Computed values

With r2SCAN+rVV10, we obtain for the band of the antisymmetric C-H stretch of CH3 bonded to Si (2 modes per cell) at the reacting site before the step F* + SiMe3* → SiMe3F (earlier: SiMe3F dissociates at its bond to F) on bare Mo(110) surface (cell covering 1.1 square nanometres) a d_avg of the bonds involved in the stretching mode of 1.093 angstrom and a longitudinal interatomic force constant (Cartesian IFC) of the bond of 30.3 eV/Å².
With rev-vdW-DF2//r2SCAN+rVV10, we obtain for the reaction C2H4(g) → C2H4* (addition to dangling bonds; one C atom bonds to each site) at two top atoms that face each other across a trough (bare Ge and bare Ge) on otherwise H-covered Ge(110) (1.36 nm² cell) (remark: r2SCAN+rVV10 missed its lab check on barriers) an activation barrier from the adsorbed state of 0.15 eV, an E_TS relative to separated reactants of -0.43 eV, a barrier for the reverse reaction of 1.50 eV and a maximum uphill energy along the reaction pathway, from any state to any later one of 0.15 eV.